the intermediate formed when ClO⁻ oxidizes the Si-Si bond of the silicon model cluster SiH2F-SiH3 in water (3 further explicit waters, etchant at 1 mol/L, multistep oxidation; at this point: adduct) was studied in ωB97M-V/SMD//B3LYP-D4, where its Wiberg bond index of the Si–Si bond to the leaving group equals 0.92, its intrinsic atomic orbital (IAO) charge on the Si center equals 0.90 e, its IAO partial charge of the leaving silicon atom equals 0.32 e and its Si-O Wiberg bond order (new bond) equals 0.44.
A Zn atom (with a share of the trapped electrons; neighbours O at 1.98, 2.03 and 2.04 Å; nearest metal Zn at 2.35 Å; 2.24 Å from the defect) at interstitial H (charge -1; as a hydroxyl; nearest metals Zn at 2.2 Å, In at 2.5 Å, Zn at 2.5 Å, Zn at 2.6 Å and Zn at 2.7 Å) in amorphous oxide of In and Zn in the atomic ratio 1:2 was studied in LAK ΔSCF on r2SCAN geometries (remark: not checked against measurements; a learned potential made the glass; it may ionize in a larger cell; metals trap two of the electrons, and in HSE06 such forms are almost never as stable as charge +1; includes a lasting rearrangement of the glass; without the cell's charged background, about 0.2 eV higher per unit of positive charge), where its Zn 2p core-level shift (CLS) from the mean Zn binding energy in the pristine film equals -0.29 eV.
Within r²SCAN, an O atom (bonded to 3 Ga; 3.54 Å from the defect) at an O vacancy (charge 0; the missing O was bonded to 3 Ga; nearest metals Ga at 1.6 Å, Ga at 1.7 Å, Ga at 1.8 Å, Ga at 3.2 Å and Ga at 3.4 Å) in amorphous Ga2O3 (remark: such values missed their lab check; a learned potential made the glass) is found to have a ¹⁷O quadrupolar coupling constant C_Q of 5.76 MHz and a quadrupolar asymmetry parameter ηQ of 0.37.
aqueous [WO(C4H4O6)(OH)(H2O)] (distorted square pyramidal, doublet, ligand bound by 1 alcohol O and 1 carboxyl O, protonated at alcohol O and carboxyl O; ligand, in any protonation state: L-tartrate) was studied in ωB97M-V/SMD//B3LYP-D4 with no outer waters, where its HOMO eigenvalue equals -8.319 eV, its LUMO energy (may be a diffuse state) equals 0.182 eV, its continuum solvation free energy ΔG_solv equals -216.3 kJ/mol and its magnitude of the dipole moment equals 16.72 D.
An ordered monolayer of the carboxylic acid C9H18O2 (R-COOH → RCOO* + ½ H2, R = octyl) on bare (100)-oriented TiC surface was studied in BEEF-vdW on rev-vdW-DF2 geometries (remark: this kind of calculation missed its lab check), where its coverage Γ of lowest E per molecule (tested at 3.57, 4.29 and 5.36) equals 4.29 molecules/nm².
The vacancy-tin pair (V_Ga–Sn_Ga) in α-GaN (charge +1, spin 3/2, about Cs symmetry, nucleus: Ga with 4 N at 1.93 to 1.95 Å, 1.93 Å from the atom with the most spin, mean of 2 alike, the higher in isotropic coupling's size of 2 such) was studied in DD-PBE0 on HSE06 geometries (remark: the ground state is unsure; the isotropic part lacks core polarization), where its A_iso(⁶⁹Ga) equals -33.7 MHz and its dipolar hyperfine coupling T(⁶⁹Ga) (A∥ = A_iso + 2T) equals -0.35 MHz.
Within r²SCAN, Mg-doped Ge (Fd-3m, 6.8×10²⁰ cm⁻³, 1.56 at.% substitutional Mg) (periodic array of neutral dopants, at the undoped r2SCAN lattice) (remark: not checked against measurements) is found to have a calculated ΔEg from dopant-induced strain only of -0.023 eV.
Mn on Si's site in 3C-SiC (F-43m) (net spin 3 μB at charge 0 and 4 μB at charge -1) was studied in HSE06 + one-dimensional multiphonon theory (remark: the carrier changes its orbital on the way; from an extrapolated curve; other routes probably dominate; such values missed their lab check badly, and real capture can be far faster), where its direct nonradiative multiphonon hole capture cross section at T = 300 K, initial charge state -1 equals 6.4e-21 cm², its direct nonradiative multiphonon hole capture cross section at T = 150 K, initial charge state -1 equals 6.3e-21 cm², its direct nonradiative multiphonon hole capture cross section at T = 450 K, initial charge state -1 equals 1.4e-20 cm², its nonradiative hole capture coefficient at 300 K, direct multiphonon emission, for a centre initially in charge state -1 equals 5.7e-14 cm³/s and its thermal activation energy of σp near 300 K, hole capture by the defect in charge state -1 equals 0.03 eV.
breakdown of CCCHCHCO already adsorbed on rhodium (100) into CHCHCC* and CO* was studied in r2SCAN+rVV10//rev-vdW-DF2 (remark: the same calculation in rev-vdW-DF2 missed its lab check), where its activation energy from the adsorbed reactant equals 0.66 eV.
A Hf atom (bonded to 3 N and 5 C) of intact adsorbed HfCp(NMe2)3 on GaAs(110) (clean surface) (coverage 0.74 per nm²) was studied in HSE06 ΔSCF on r2SCAN+rVV10 geometries (remark: its lab check passed, but had no case like this; its calibration, in a metal, may not carry over; less sure for a transition metal in a compound), where its EB(Hf 4f7/2) (adsorbate-free surface E_vac = 0, calibrated to one experimental line) equals 20.98 eV.
Within DD-r2SCAN, a palladium atom occupying a zirconium lattice site in baddeleyite (ZrO2) (net spin 1 μB at charge -1 and 0 μB at charge -2, in a metastable form at charge -2) (remark: a lower electronic state was found; the host also self-traps holes; such values missed their lab check) is found to have a vertical photoluminescence energy for hole capture at charge -2 of 2.55 eV and a vertical optical ionization energy, hole to the valence band, initial charge state -1 of 4.68 eV.
The zirconium-carbon pair (Zr_Hf–C_O) in o-HfO2 (Pca21, #29) (charge +1, spin 1/2, on the O site with 4 Hf at a mean 2.18 Å, about C1 symmetry, nucleus: O with 3 Hf at 2.04 to 2.15 Å, 2.72 Å from the atom with the most spin) was studied in r2SCAN on HSE06 geometries (remark: the electron may be partly the host's own; in a test radical the isotropic part was over 25% off the all-electron value), where its isotropic ¹⁷O HFCC equals -12.6 MHz and its anisotropic ¹⁷O hyperfine coupling constant b (A∥ = a + 2b) equals -5.78 MHz.
The band of the bend of OH bonded to Si (mixed with the antisymmetric Si-O stretch of OH bonded to Si; the 3rd highest in wavenumber of 3 such; one mode per cell) at the reacting site before the step O-H* + (O)2Hf(NEtMe)2* → (O)3Hf(NEtMe)* + HNEtMe (earlier: Hf(NEtMe)4 binds at O-H and loses NEtMe as HNEtMe, then the grafted group loses NEtMe as HNEtMe to another O-H) on a-SiO2 (4.1 OH/nm²) (1.5 nm² cell) was studied in GGA-PBEsol (remark: not checked against measurements; one small patch, and a learned potential made the glass), where its infrared intensity per cell for polarization perpendicular to the surface equals 5.0 km/mol.
An O atom (bonded to 2 In and 2 Zn; 3.58 Å from the defect) at interstitial H (charge -1; as a hydroxyl; nearest metals Zn at 2.6 Å, Zn at 2.6 Å, Zn at 2.6 Å, Ga at 2.6 Å and Zn at 2.8 Å) in amorphous phase of In-Ga-Zn-O with 1:3:6 cation stoichiometry was studied in r²SCAN (remark: such values missed their lab check; a learned potential made the glass; it may ionize in a larger cell; metals trap two of the electrons, and in HSE06 such forms are almost never as stable as charge +1; includes a lasting rearrangement of the glass), where its ¹⁷O quadrupolar coupling constant C_Q equals -1.89 MHz and its quadrupolar asymmetry parameter ηQ equals 0.79.
Those unreacted O-H bonds that were held in place (1 per cell) around the step O-H* + MoO2Cl2 → O-MoO2Cl* + HCl on Si0.5Ge0.5(100) decorated with OH on each dimer's Si atom and H on its Ge atom, zigzag along the row (1.2 nm² cell) was studied in finite-field PBEsol (remark: not checked against measurements; one random arrangement of the alloy; each bond is taken as a local mode), where its total stretching-mode intensity IIR before the reaction step (surface-normal field) equals 18 km/mol.
Within r2SCAN+rVV10, the reaction Si-H* + Al(OMe)3 → Si-Al(OMe)2* + MeOH (ligand exchange on a hydrogen-ended surface) on Si(100)-(2×1), with one H on each dimer atom (1.18 nm² cell) (remark: its k-points omit Γ, so the gap may be too wide) is found to have a highest occupied level of the slab relative to the vacuum level before the reaction of -5.25 eV, a vacuum-referenced LUMO level of the slab prior to the reaction of -3.56 eV and a position of the slab's highest filled level on the vacuum scale following the reaction and release of any volatile product of -5.12 eV.